First-principles data

Zr8Al2C3N3 (P-3m1), P substituting for C (site 1 of 2), 1 in 9 by r2SCAN meta-GGA => a 3.321 angstrom, unit-cell parameter c 25.09 angstrom, average of the 6 shortest interatomic distances from the doping site 2.467 angstrom, volumetric strain based on volume per atom 1.512 %
Sc3Zr (P6_3/mmc), (0001)-oriented surface, film thickness 10.1 Å by r2SCAN meta-GGA => electronic density of states near the Fermi level (within about 0.2 eV) 1.958 states/eV per atom
Rh3Ta4 (P6/mmm), neutral rhodium-site vacancy (V_Rh), 28-atom supercell by HSE06 hybrid DFT => electronic density of states near the Fermi level (within about 0.4 eV) 0.573 states/eV per atom
LaPRh (P6_3/mmc), (11-20)-oriented surface, film thickness 8.2 Å by HSE06 hybrid DFT => calculated electronic band gap 0.00 eV [lab value: bulk LaPRh (phase not stated): band gap = 0 eV (a metal, no gap)]
Sb8Sc3Y5 (R-3m), neutral antisite scandium on the yttrium sublattice (Sc_Y) (site 2 of 3), 32-atom supercell by r2SCAN meta-GGA => mean radial shift ⟨Δr⟩ of the defect's first neighbours (negative if inward) -0.077 angstrom, maximum host-atom displacement 0.077 angstrom
Ti2V13W12 (Cm), far configuration by HISS => electronic density of states near the Fermi level (within about 0.4 eV) 0.834 states/eV per atom
Mg2ZrAg2Ga2 (C2/m) by r2SCAN meta-GGA => b-axis length 4.416 angstrom, unit-cell parameter c 8.353 angstrom, calculated density 6.126 g/cm^3, avg. NN distance r_NN 2.704 angstrom, mean bond length at the Ag site for 11-fold coordination 2.910 angstrom
AsClSe (C2/m) by PET-OMat-S+D3(BJ) (machine-learned potential) => formation energy from the elements -0.49 eV atom⁻¹
CrN5Nb4 (I4/m), (001)-oriented surface, film thickness 8.6 Å by r2SCAN+rVV10 => electronic density of states near the Fermi level (within about 0.2 eV) 0.327 states/eV per atom, spin polarization P close to the Fermi level 4.05 %, largest local magnetic moment (spin contribution) 3.152 μB
Cl2CoO8 (R-3), sheet, N = 2 layers by r2SCAN+rVV10 => hole effective mass (harmonic mean over directions) 4.896 m₀, largest local magnetic moment (spin contribution) 2.660 μB
NaCN4H3O (Pmma), sheet, 2 layers by r2SCAN meta-GGA => conduction band minimum below the vacuum level 1.78 eV
GeSi11 (R3), substitutional arsenic impurity at the germanium site (As_Ge), substitution level 1/4 by SCAN (remark: doubtful: it includes the strain energy of another functional's geometry) => substitutional energy 0.44 eV